Calculated properties

SG4 predicts that L12 HfPt3 in Pm-3m (-1.5% biaxial strain in the (001) plane) (remark: without LO-TO splitting) has a top zone-centre optical mode of 182 cm^-1. HSE06 gives trigonal LaMgNi2Ga2 intermetallic in No. 164 (remark: without LO-TO splitting) a top zone-centre optical mode of 306 cm^-1. rVV10 predicts that trigonal S2Se4SnZr2 in No. 156 (uniaxially strained by -2.4% along [11-20]) (remark: without LO-TO splitting) has a top zone-centre optical mode of 310 cm^-1. PBEsol predicts that rhombohedral Fe2Mn2Al intermetallic in No. 166 (remark: without LO-TO splitting) has a top zone-centre optical mode of 394 cm^-1. PBEsol gives rhombohedral CHf3N in No. 160 (remark: without LO-TO splitting) a top zone-centre optical mode of 586 cm^-1. HSE06+D3(BJ) predicts that trigonal CSe2TaW in No. 156 (remark: without LO-TO splitting) has a top zone-centre optical mode of 686 cm^-1. PET-OMat-S (machine-learned potential) gives tetragonal Cu8Co intermetallic in No. 139 (remark: without LO-TO splitting) a top zone-centre optical mode of 229 cm^-1. PBEsol predicts that SnSiGe2 in Pmc21 (remark: without LO-TO splitting) has a top zone-centre optical mode of 384 cm^-1. PET-OMat-S (machine-learned potential) predicts that cubic potassium tantalate in No. 221 (remark: without LO-TO splitting) has a top zone-centre optical mode of 507 cm^-1. Experimentally, it has a highest zone-centre phonon of 838 cm⁻¹ (cubic perovskite, 295 K, infrared reflectance). HSE06 gives hexagonal BrF2Rb in No. 194 ((0001) in-plane biaxial strain of -1%) (remark: without LO-TO splitting) a top zone-centre optical mode of 513 cm^-1. r2SCAN predicts that Sn3SeTe2 in P-3m1 (remark: without LO-TO splitting) has a top zone-centre optical mode of 142 cm^-1. PBEsol gives orthorhombic PdNi2AgSn2 intermetallic in No. 65 ((100) in-plane biaxial strain of +2.4%) (remark: without LO-TO splitting) a top zone-centre optical mode of 235 cm^-1.